{"compound": "Hg2 S1 Se3 Zn2", "space_group": "R3m", "method": "Stillinger-Weber (force field)", "remark": "without LO-TO splitting", "highest phonon wavenumber at q = 0 (without LO–TO splitting) [cm⁻¹]": 420}
{"compound": "Cu2 Sc3 Zn1", "space_group": "P4/mmm", "method": "PET-OMAD-S (machine-learned potential)", "remark": "without LO-TO splitting", "highest phonon wavenumber at q = 0 (without LO–TO splitting) [cm⁻¹]": 227}